Relaxed structures from a DFT study of Ge at the Σ11 (113)[1-10] symmetric tilt grain boundary in fcc Cu

They can include metastable forms and reference structures, such as a clean host or a free molecule. Learned potentials proposed many of the starting structures, and made any amorphous part.

A periodic cell (Cu175Ge), relaxed in r2SCAN with the first 24 atoms held:
176
Lattice="5.0567 -8.3857 0 5.0567 8.3857 0 0 0 24.0057" pbc="T T T"
Cu 5.689 -6.271 0
Cu 1.896 -2.078 0
Cu 4.424 -2.078 0
Cu 6.953 -2.078 0
Cu 3.16 2.115 0
Cu 5.689 2.115 0
Cu 8.217 2.115 0
Cu 4.424 6.308 0
Cu 3.16 -3.997 1.195
Cu 5.689 -3.997 1.195
Cu 1.896 0.196 1.195
Cu 4.425 0.196 1.195
Cu 6.953 0.196 1.195
Cu 9.481 0.196 1.195
Cu 3.16 4.389 1.195
Cu 5.689 4.389 1.195
Cu 3.16 -3.997 22.811
Cu 5.689 -3.997 22.811
Cu 1.896 0.196 22.811
Cu 4.425 0.196 22.811
Cu 6.953 0.196 22.811
Cu 9.481 0.196 22.811
Cu 3.16 4.389 22.811
Cu 5.689 4.389 22.811
Cu 4.427 -5.914 2.202
Cu 3.164 -1.721 2.2
Cu 5.692 -1.721 2.201
Cu 8.22 -1.722 2.201
Cu 1.898 2.471 2.202
Cu 4.427 2.471 2.2
Cu 6.955 2.471 2.199
Cu 5.692 6.664 2.202
Cu 4.43 -3.622 3.325
Cu 6.958 -3.623 3.326
Cu 0.637 0.569 3.324
Cu 3.166 0.569 3.324
Cu 5.694 0.569 3.324
Cu 8.222 0.569 3.324
Cu 4.429 4.762 3.324
Cu 6.958 4.762 3.323
Cu 5.697 -5.534 4.37
Cu 1.906 -1.342 4.368
Cu 4.435 -1.341 4.369
Cu 6.962 -1.341 4.37
Cu 3.169 2.851 4.368
Cu 5.697 2.851 4.368
Cu 8.225 2.851 4.368
Cu 4.433 7.044 4.37
Cu 3.172 -3.242 5.467
Cu 5.7 -3.241 5.47
Cu 1.907 0.951 5.465
Cu 4.436 0.951 5.467
Cu 6.964 0.952 5.468
Cu 9.492 0.951 5.466
Cu 3.173 5.143 5.467
Cu 5.701 5.144 5.465
Cu 4.438 -5.15 6.523
Cu 6.97 -5.149 6.522
Cu 0.648 -0.957 6.521
Cu 3.175 -0.956 6.522
Cu 5.704 -0.955 6.524
Cu 8.232 -0.955 6.524
Cu 4.441 3.237 6.522
Cu 6.968 3.237 6.523
Cu 5.706 -7.052 7.619
Cu 1.913 -2.858 7.62
Cu 4.44 -2.854 7.621
Cu 6.974 -2.853 7.622
Cu 3.178 1.334 7.619
Cu 5.705 1.339 7.622
Cu 8.233 1.335 7.621
Cu 4.444 5.529 7.621
Cu 3.179 -4.768 8.669
Cu 5.71 -4.76 8.659
Cu 1.918 -0.581 8.667
Cu 4.447 -0.576 8.667
Cu 6.97 -0.573 8.669
Cu 9.499 -0.579 8.668
Cu 3.184 3.617 8.666
Cu 5.71 3.619 8.669
Cu 4.435 -6.676 9.778
Cu 3.18 -2.484 9.792
Cu 5.711 -2.475 9.793
Cu 8.243 -2.481 9.793
Cu 1.928 1.707 9.774
Cu 4.447 1.712 9.791
Cu 6.971 1.714 9.793
Cu 5.712 5.905 9.795
Cu 4.437 -4.383 10.8
Cu 6.99 -4.384 10.798
Cu 0.652 -0.221 10.799
Cu 3.196 -0.222 10.801
Cu 5.709 -0.202 10.807
Cu 8.222 -0.217 10.804
Cu 4.454 3.985 10.805
Cu 6.971 3.986 10.807
Ge 5.715 -6.324 12.005
Cu 1.925 -2.129 12.004
Cu 4.455 -2.124 12.004
Cu 6.976 -2.125 12.003
Cu 3.211 2.066 12.003
Cu 5.719 2.065 12.003
Cu 8.227 2.07 12.004
Cu 4.449 6.256 12.003
Cu 4.439 -4.382 13.207
Cu 6.992 -4.383 13.206
Cu 0.662 -0.22 13.208
Cu 3.206 -0.22 13.204
Cu 5.72 -0.201 13.199
Cu 8.232 -0.218 13.204
Cu 4.456 3.986 13.2
Cu 6.972 3.987 13.202
Cu 4.441 -6.676 14.231
Cu 3.183 -2.482 14.216
Cu 5.715 -2.474 14.213
Cu 8.246 -2.481 14.215
Cu 1.935 1.709 14.231
Cu 4.453 1.712 14.214
Cu 6.977 1.714 14.215
Cu 5.714 5.906 14.213
Cu 3.181 -4.768 15.34
Cu 5.713 -4.759 15.347
Cu 1.923 -0.579 15.338
Cu 4.452 -0.574 15.339
Cu 6.976 -0.573 15.339
Cu 9.505 -0.577 15.34
Cu 3.187 3.618 15.338
Cu 5.712 3.62 15.339
Cu 5.711 -7.051 16.387
Cu 1.916 -2.857 16.385
Cu 4.443 -2.854 16.384
Cu 6.976 -2.853 16.385
Cu 3.183 1.336 16.386
Cu 5.709 1.339 16.384
Cu 8.237 1.336 16.386
Cu 4.447 5.531 16.386
Cu 4.442 -5.15 17.483
Cu 6.973 -5.149 17.484
Cu 0.65 -0.957 17.486
Cu 3.178 -0.955 17.484
Cu 5.706 -0.955 17.484
Cu 8.234 -0.955 17.485
Cu 4.443 3.238 17.484
Cu 6.97 3.238 17.484
Cu 3.174 -3.242 18.538
Cu 5.703 -3.242 18.535
Cu 1.911 0.952 18.541
Cu 4.438 0.952 18.539
Cu 6.966 0.952 18.538
Cu 9.495 0.951 18.54
Cu 3.175 5.145 18.539
Cu 5.703 5.145 18.54
Cu 5.699 -5.534 19.636
Cu 1.907 -1.342 19.638
Cu 4.434 -1.342 19.638
Cu 6.962 -1.342 19.638
Cu 3.172 2.852 19.638
Cu 5.7 2.852 19.638
Cu 8.228 2.851 19.637
Cu 4.433 7.044 19.638
Cu 4.431 -3.624 20.681
Cu 6.959 -3.623 20.681
Cu 0.637 0.569 20.681
Cu 3.167 0.57 20.683
Cu 5.695 0.57 20.682
Cu 8.223 0.569 20.682
Cu 4.431 4.762 20.682
Cu 6.959 4.762 20.682
Cu 4.428 -5.914 21.804
Cu 3.162 -1.721 21.806
Cu 5.691 -1.722 21.805
Cu 8.219 -1.721 21.805
Cu 1.899 2.471 21.804
Cu 4.428 2.472 21.805
Cu 6.956 2.472 21.805
Cu 5.69 6.664 21.804

A periodic cell (Cu175Ge), relaxed in r2SCAN with the first 24 atoms held:
176
Lattice="5.0567 -8.3857 0 5.0567 8.3857 0 0 0 24.0057" pbc="T T T"
Cu 5.689 -6.271 0
Cu 1.896 -2.078 0
Cu 4.424 -2.078 0
Cu 6.953 -2.078 0
Cu 3.16 2.115 0
Cu 5.689 2.115 0
Cu 8.217 2.115 0
Cu 4.424 6.308 0
Cu 3.16 -3.997 1.195
Cu 5.689 -3.997 1.195
Cu 1.896 0.196 1.195
Cu 4.425 0.196 1.195
Cu 6.953 0.196 1.195
Cu 9.481 0.196 1.195
Cu 3.16 4.389 1.195
Cu 5.689 4.389 1.195
Cu 3.16 -3.997 22.811
Cu 5.689 -3.997 22.811
Cu 1.896 0.196 22.811
Cu 4.425 0.196 22.811
Cu 6.953 0.196 22.811
Cu 9.481 0.196 22.811
Cu 3.16 4.389 22.811
Cu 5.689 4.389 22.811
Cu 4.427 -5.914 2.201
Cu 3.163 -1.721 2.2
Cu 5.691 -1.72 2.201
Cu 8.219 -1.721 2.202
Cu 1.899 2.472 2.202
Cu 4.428 2.472 2.2
Cu 6.956 2.472 2.201
Cu 5.69 6.665 2.201
Cu 4.429 -3.622 3.324
Cu 6.957 -3.621 3.326
Cu 0.636 0.571 3.324
Cu 3.167 0.571 3.323
Cu 5.695 0.572 3.324
Cu 8.222 0.571 3.325
Cu 4.429 4.764 3.323
Cu 6.958 4.764 3.322
Cu 5.696 -5.532 4.37
Cu 1.905 -1.34 4.367
Cu 4.434 -1.339 4.369
Cu 6.961 -1.338 4.373
Cu 3.168 2.854 4.368
Cu 5.697 2.854 4.368
Cu 8.225 2.854 4.369
Cu 4.433 7.047 4.37
Cu 3.171 -3.238 5.465
Cu 5.698 -3.239 5.467
Cu 1.907 0.953 5.463
Cu 4.435 0.955 5.465
Cu 6.963 0.956 5.469
Cu 9.492 0.956 5.467
Cu 3.173 5.147 5.466
Cu 5.7 5.148 5.464
Cu 4.436 -5.145 6.526
Cu 6.966 -5.147 6.524
Cu 0.647 -0.951 6.522
Cu 3.174 -0.952 6.522
Cu 5.701 -0.949 6.526
Cu 8.233 -0.948 6.526
Cu 4.438 3.239 6.523
Cu 6.965 3.243 6.521
Cu 5.703 -7.049 7.62
Cu 1.911 -2.85 7.618
Cu 4.437 -2.851 7.621
Cu 6.969 -2.845 7.608
Cu 3.176 1.333 7.618
Cu 5.705 1.34 7.622
Cu 8.231 1.343 7.624
Cu 4.442 5.534 7.619
Cu 3.17 -4.762 8.669
Cu 5.69 -4.769 8.665
Cu 1.914 -0.577 8.671
Cu 4.44 -0.574 8.671
Cu 6.969 -0.568 8.675
Cu 9.499 -0.573 8.673
Cu 3.19 3.613 8.66
Cu 5.71 3.621 8.666
Cu 4.43 -6.679 9.796
Cu 3.173 -2.478 9.796
Cu 5.691 -2.461 9.793
Cu 8.249 -2.464 9.791
Cu 1.914 1.696 9.786
Cu 4.454 1.701 9.793
Cu 6.971 1.72 9.797
Cu 5.711 5.906 9.795
Cu 4.409 -4.398 10.816
Ge 6.97 -4.395 10.81
Cu 0.651 -0.21 10.809
Cu 3.178 -0.21 10.81
Cu 5.709 -0.2 10.813
Cu 8.232 -0.201 10.812
Cu 4.472 3.984 10.81
Cu 6.969 3.988 10.813
Cu 5.696 -6.341 12.017
Cu 1.921 -2.132 12.008
Cu 4.435 -2.107 12.019
Cu 6.976 -2.104 12.016
Cu 3.197 2.044 12.018
Cu 5.716 2.064 12.01
Cu 8.234 2.064 12.011
Cu 4.462 6.272 12.014
Cu 4.431 -4.397 13.217
Cu 6.975 -4.404 13.204
Cu 0.662 -0.205 13.205
Cu 3.18 -0.203 13.206
Cu 5.714 -0.203 13.204
Cu 8.244 -0.204 13.204
Cu 4.464 3.988 13.212
Cu 6.977 3.986 13.204
Cu 4.448 -6.673 14.216
Cu 3.179 -2.477 14.219
Cu 5.709 -2.478 14.22
Cu 8.241 -2.479 14.217
Cu 1.918 1.709 14.225
Cu 4.448 1.711 14.214
Cu 6.977 1.711 14.218
Cu 5.712 5.908 14.216
Cu 3.177 -4.77 15.343
Cu 5.71 -4.77 15.336
Cu 1.916 -0.577 15.341
Cu 4.444 -0.575 15.338
Cu 6.974 -0.575 15.338
Cu 9.502 -0.574 15.339
Cu 3.181 3.615 15.334
Cu 5.713 3.616 15.342
Cu 5.706 -7.051 16.389
Cu 1.913 -2.858 16.387
Cu 4.441 -2.858 16.385
Cu 6.971 -2.86 16.385
Cu 3.178 1.335 16.387
Cu 5.705 1.336 16.384
Cu 8.235 1.336 16.385
Cu 4.443 5.529 16.384
Cu 6.968 -5.15 17.483
Cu 4.439 -5.15 17.482
Cu 0.646 -0.957 17.484
Cu 3.175 -0.958 17.484
Cu 5.703 -0.959 17.48
Cu 8.232 -0.957 17.481
Cu 4.439 3.237 17.481
Cu 6.967 3.235 17.487
Cu 3.172 -3.243 18.54
Cu 5.7 -3.243 18.538
Cu 4.436 0.95 18.539
Cu 6.963 0.949 18.537
Cu 9.491 0.95 18.539
Cu 1.907 0.95 18.54
Cu 3.172 5.144 18.539
Cu 5.7 5.144 18.54
Cu 5.696 -5.536 19.636
Cu 1.904 -1.343 19.637
Cu 4.433 -1.343 19.637
Cu 6.961 -1.343 19.636
Cu 3.169 2.851 19.637
Cu 5.695 2.851 19.638
Cu 8.225 2.85 19.638
Cu 4.432 7.044 19.637
Cu 4.43 -3.624 20.682
Cu 6.957 -3.625 20.68
Cu 0.636 0.569 20.682
Cu 3.165 0.568 20.682
Cu 5.693 0.568 20.682
Cu 8.22 0.569 20.682
Cu 4.429 4.762 20.682
Cu 6.958 4.762 20.682
Cu 4.426 -5.914 21.805
Cu 3.162 -1.722 21.805
Cu 5.691 -1.722 21.804
Cu 8.218 -1.722 21.805
Cu 1.897 2.471 21.804
Cu 4.426 2.472 21.806
Cu 6.954 2.471 21.804
Cu 5.691 6.664 21.805

A periodic cell (Cu175Ge), relaxed in r2SCAN with the first 24 atoms held:
176
Lattice="5.0567 -8.3857 0 5.0567 8.3857 0 0 0 24.0057" pbc="T T T"
Cu 5.689 -6.271 0
Cu 1.896 -2.078 0
Cu 4.424 -2.078 0
Cu 6.953 -2.078 0
Cu 3.16 2.115 0
Cu 5.689 2.115 0
Cu 8.217 2.115 0
Cu 4.424 6.308 0
Cu 3.16 -3.997 1.195
Cu 5.689 -3.997 1.195
Cu 1.896 0.196 1.195
Cu 4.425 0.196 1.195
Cu 6.953 0.196 1.195
Cu 9.481 0.196 1.195
Cu 3.16 4.389 1.195
Cu 5.689 4.389 1.195
Cu 3.16 -3.997 22.811
Cu 5.689 -3.997 22.811
Cu 1.896 0.196 22.811
Cu 4.425 0.196 22.811
Cu 6.953 0.196 22.811
Cu 9.481 0.196 22.811
Cu 3.16 4.389 22.811
Cu 5.689 4.389 22.811
Cu 4.427 -5.914 2.2
Cu 3.165 -1.721 2.2
Cu 5.692 -1.72 2.201
Cu 8.22 -1.721 2.202
Cu 1.899 2.473 2.202
Cu 4.428 2.472 2.2
Cu 6.956 2.471 2.2
Cu 5.691 6.665 2.201
Cu 4.431 -3.622 3.324
Cu 6.959 -3.621 3.327
Cu 0.637 0.571 3.324
Cu 3.166 0.571 3.323
Cu 5.695 0.571 3.324
Cu 8.222 0.572 3.325
Cu 4.43 4.764 3.324
Cu 6.959 4.763 3.322
Cu 5.697 -5.532 4.368
Cu 1.906 -1.34 4.365
Cu 4.434 -1.339 4.367
Cu 6.962 -1.338 4.369
Cu 3.171 2.854 4.368
Cu 5.699 2.855 4.367
Cu 8.227 2.854 4.368
Cu 4.434 7.047 4.369
Cu 3.172 -3.239 5.465
Cu 5.699 -3.236 5.468
Cu 1.907 0.952 5.465
Cu 4.436 0.953 5.465
Cu 6.964 0.957 5.466
Cu 9.492 0.955 5.467
Cu 5.702 5.148 5.465
Cu 3.174 5.151 5.469
Cu 4.438 -5.145 6.524
Cu 6.968 -5.138 6.512
Cu 0.646 -0.955 6.524
Cu 3.176 -0.958 6.522
Cu 5.705 -0.952 6.523
Cu 8.23 -0.949 6.524
Cu 4.441 3.24 6.523
Cu 6.968 3.241 6.521
Cu 5.696 -7.049 7.614
Cu 1.913 -2.862 7.621
Cu 4.44 -2.858 7.623
Cu 6.968 -2.847 7.627
Cu 3.185 1.333 7.609
Cu 5.707 1.339 7.621
Cu 8.231 1.341 7.623
Cu 4.442 5.53 7.625
Cu 3.176 -4.77 8.673
Cu 5.698 -4.752 8.671
Cu 1.914 -0.598 8.664
Cu 4.455 -0.589 8.668
Cu 6.971 -0.569 8.675
Cu 9.486 -0.584 8.671
Cu 3.186 3.631 8.668
Cu 5.708 3.614 8.671
Cu 4.422 -6.672 9.804
Cu 3.176 -2.487 9.796
Cu 5.707 -2.477 9.803
Cu 8.234 -2.477 9.803
Ge 1.916 1.708 9.822
Cu 4.466 1.71 9.801
Cu 6.972 1.711 9.8
Cu 5.709 5.899 9.797
Cu 4.425 -4.386 10.821
Cu 6.971 -4.38 10.827
Cu 0.632 -0.228 10.818
Cu 3.196 -0.232 10.819
Cu 5.713 -0.209 10.814
Cu 8.229 -0.208 10.815
Cu 4.458 3.994 10.817
Cu 6.97 3.977 10.81
Cu 5.699 -6.312 12.036
Cu 1.921 -2.134 12.007
Cu 4.452 -2.126 12.013
Cu 6.978 -2.126 12.013
Cu 3.2 2.073 12.035
Cu 5.718 2.061 12.011
Cu 8.239 2.063 12.013
Cu 4.448 6.257 12.011
Cu 4.453 -4.398 13.209
Cu 6.982 -4.397 13.217
Cu 0.662 -0.213 13.212
Cu 3.188 -0.213 13.212
Cu 5.717 -0.208 13.204
Cu 8.247 -0.207 13.204
Cu 4.454 3.986 13.206
Cu 6.981 3.984 13.203
Cu 4.45 -6.676 14.218
Cu 3.185 -2.486 14.215
Cu 5.713 -2.481 14.218
Cu 8.245 -2.481 14.218
Cu 1.923 1.709 14.223
Cu 4.452 1.709 14.218
Cu 6.978 1.71 14.215
Cu 5.715 5.901 14.215
Cu 3.183 -4.773 15.338
Cu 5.712 -4.773 15.342
Cu 1.92 -0.582 15.342
Cu 4.449 -0.58 15.34
Cu 6.977 -0.578 15.336
Cu 9.504 -0.579 15.341
Cu 3.187 3.613 15.341
Cu 5.713 3.613 15.338
Cu 5.709 -7.055 16.387
Cu 1.916 -2.862 16.385
Cu 4.443 -2.862 16.384
Cu 6.973 -2.861 16.382
Cu 3.181 1.331 16.387
Cu 5.709 1.332 16.384
Cu 8.237 1.332 16.384
Cu 4.447 5.526 16.385
Cu 4.441 -5.154 17.483
Cu 6.97 -5.153 17.483
Cu 0.648 -0.96 17.484
Cu 3.178 -0.961 17.484
Cu 5.706 -0.961 17.482
Cu 8.233 -0.961 17.482
Cu 4.443 3.234 17.484
Cu 6.97 3.233 17.483
Cu 3.173 -3.245 18.539
Cu 5.701 -3.245 18.537
Cu 1.909 0.948 18.539
Cu 4.438 0.948 18.539
Cu 6.965 0.948 18.538
Cu 9.493 0.947 18.539
Cu 3.173 5.141 18.537
Cu 5.702 5.141 18.539
Cu 5.699 -5.537 19.637
Cu 1.905 -1.345 19.637
Cu 4.434 -1.344 19.637
Cu 6.962 -1.345 19.637
Cu 3.171 2.849 19.637
Cu 5.699 2.849 19.638
Cu 8.227 2.849 19.637
Cu 4.433 7.041 19.637
Cu 4.431 -3.625 20.681
Cu 6.958 -3.626 20.681
Cu 0.637 0.567 20.682
Cu 3.166 0.568 20.682
Cu 5.694 0.568 20.682
Cu 8.222 0.567 20.681
Cu 4.43 4.761 20.681
Cu 6.959 4.76 20.682
Cu 4.428 -5.915 21.804
Cu 3.162 -1.722 21.804
Cu 5.691 -1.722 21.805
Cu 8.219 -1.722 21.805
Cu 1.899 2.471 21.804
Cu 4.428 2.471 21.805
Cu 6.956 2.471 21.805
Cu 5.691 6.664 21.804

A periodic cell (Cu175Ge), relaxed in r2SCAN with the first 24 atoms held:
176
Lattice="5.0567 -8.3857 0 5.0567 8.3857 0 0 0 24.0057" pbc="T T T"
Cu 5.689 -6.271 0
Cu 1.896 -2.078 0
Cu 4.424 -2.078 0
Cu 6.953 -2.078 0
Cu 3.16 2.115 0
Cu 5.689 2.115 0
Cu 8.217 2.115 0
Cu 4.424 6.308 0
Cu 3.16 -3.997 1.195
Cu 5.689 -3.997 1.195
Cu 1.896 0.196 1.195
Cu 4.425 0.196 1.195
Cu 6.953 0.196 1.195
Cu 9.481 0.196 1.195
Cu 3.16 4.389 1.195
Cu 5.689 4.389 1.195
Cu 3.16 -3.997 22.811
Cu 5.689 -3.997 22.811
Cu 1.896 0.196 22.811
Cu 4.425 0.196 22.811
Cu 6.953 0.196 22.811
Cu 9.481 0.196 22.811
Cu 3.16 4.389 22.811
Cu 5.689 4.389 22.811
Cu 4.426 -5.912 2.201
Cu 3.163 -1.72 2.199
Cu 5.692 -1.719 2.201
Cu 8.22 -1.719 2.204
Cu 1.898 2.473 2.201
Cu 4.427 2.473 2.199
Cu 6.955 2.473 2.2
Cu 5.691 6.666 2.201
Cu 4.429 -3.618 3.323
Cu 6.956 -3.619 3.324
Cu 0.636 0.575 3.325
Cu 3.165 0.572 3.32
Cu 5.693 0.574 3.322
Cu 8.221 0.575 3.324
Cu 4.43 4.767 3.324
Cu 6.958 4.768 3.322
Cu 5.693 -5.528 4.368
Cu 1.904 -1.334 4.367
Cu 4.431 -1.335 4.367
Cu 6.959 -1.332 4.371
Cu 3.167 2.855 4.366
Cu 5.696 2.856 4.366
Cu 8.223 2.86 4.368
Cu 4.433 7.055 4.372
Cu 3.168 -3.232 5.463
Cu 5.694 -3.233 5.467
Cu 1.903 0.956 5.466
Cu 4.433 0.953 5.464
Cu 6.962 0.96 5.467
Cu 9.487 0.963 5.468
Cu 3.17 5.16 5.455
Cu 5.7 5.152 5.465
Cu 4.43 -5.139 6.526
Cu 6.95 -5.144 6.513
Cu 3.17 -0.953 6.526
Cu 5.697 -0.951 6.526
Cu 0.643 -0.949 6.528
Cu 8.226 -0.941 6.53
Cu 4.445 3.238 6.508
Cu 6.965 3.244 6.523
Cu 5.685 -7.053 7.626
Cu 1.909 -2.854 7.625
Cu 4.431 -2.852 7.625
Cu 6.952 -2.833 7.621
Cu 3.17 1.32 7.619
Cu 5.712 1.326 7.622
Cu 8.227 1.347 7.63
Cu 4.445 5.549 7.62
Cu 3.17 -4.767 8.678
Cu 5.675 -4.764 8.68
Cu 1.907 -0.578 8.677
Cu 4.434 -0.579 8.678
Cu 6.964 -0.569 8.682
Cu 9.489 -0.57 8.682
Ge 3.17 3.619 8.681
Cu 5.721 3.616 8.676
Cu 4.432 -6.672 9.809
Cu 3.171 -2.487 9.803
Cu 5.685 -2.467 9.813
Cu 8.228 -2.457 9.818
Cu 1.895 1.695 9.816
Cu 4.446 1.693 9.816
Cu 6.966 1.713 9.808
Cu 5.713 5.913 9.809
Cu 4.427 -4.402 10.82
Cu 6.946 -4.394 10.835
Cu 0.638 -0.208 10.818
Cu 3.17 -0.217 10.815
Cu 5.701 -0.206 10.82
Cu 8.226 -0.2 10.821
Cu 4.448 3.99 10.831
Cu 6.964 3.982 10.818
Cu 5.705 -6.321 12.016
Cu 1.916 -2.131 12.012
Cu 4.442 -2.129 12.015
Cu 6.971 -2.122 12.018
Cu 3.178 2.059 12.026
Cu 5.709 2.064 12.014
Cu 8.236 2.064 12.018
Cu 4.443 6.261 12.014
Cu 4.45 -4.401 13.208
Cu 6.98 -4.4 13.213
Cu 0.655 -0.208 13.207
Cu 3.182 -0.211 13.206
Cu 5.711 -0.208 13.209
Cu 8.24 -0.206 13.21
Cu 4.448 3.984 13.211
Cu 6.978 3.984 13.206
Cu 4.446 -6.676 14.218
Cu 3.181 -2.484 14.216
Cu 5.709 -2.483 14.217
Cu 8.239 -2.481 14.22
Cu 1.916 1.708 14.22
Cu 4.445 1.708 14.219
Cu 6.972 1.71 14.217
Cu 5.711 5.902 14.216
Cu 3.18 -4.773 15.339
Cu 5.708 -4.773 15.34
Cu 1.915 -0.58 15.339
Cu 4.442 -0.581 15.339
Cu 6.971 -0.58 15.339
Cu 9.5 -0.579 15.339
Cu 3.181 3.613 15.342
Cu 5.709 3.613 15.339
Cu 5.704 -7.054 16.386
Cu 1.912 -2.861 16.384
Cu 4.44 -2.862 16.384
Cu 6.969 -2.862 16.384
Cu 3.175 1.332 16.386
Cu 5.703 1.331 16.385
Cu 8.231 1.331 16.383
Cu 4.442 5.525 16.385
Cu 4.437 -5.153 17.483
Cu 6.965 -5.153 17.484
Cu 0.644 -0.96 17.483
Cu 3.173 -0.961 17.483
Cu 5.701 -0.961 17.482
Cu 8.229 -0.961 17.483
Cu 4.438 3.233 17.484
Cu 6.965 3.233 17.483
Cu 3.171 -3.245 18.539
Cu 5.698 -3.245 18.538
Cu 1.905 0.948 18.539
Cu 4.434 0.948 18.539
Cu 6.962 0.948 18.538
Cu 9.49 0.948 18.538
Cu 3.17 5.14 18.538
Cu 5.699 5.141 18.539
Cu 5.695 -5.537 19.637
Cu 1.903 -1.344 19.637
Cu 4.432 -1.344 19.637
Cu 6.959 -1.344 19.637
Cu 3.167 2.849 19.637
Cu 5.695 2.849 19.638
Cu 8.223 2.849 19.637
Cu 4.431 7.041 19.637
Cu 4.429 -3.625 20.681
Cu 6.957 -3.625 20.681
Cu 0.635 0.568 20.681
Cu 3.164 0.568 20.682
Cu 5.692 0.568 20.682
Cu 8.22 0.568 20.681
Cu 4.428 4.761 20.682
Cu 6.957 4.761 20.682
Cu 4.425 -5.915 21.805
Cu 3.162 -1.722 21.804
Cu 5.69 -1.722 21.805
Cu 8.218 -1.722 21.804
Cu 1.897 2.471 21.805
Cu 4.425 2.471 21.805
Cu 6.954 2.471 21.805
Cu 5.69 6.664 21.805
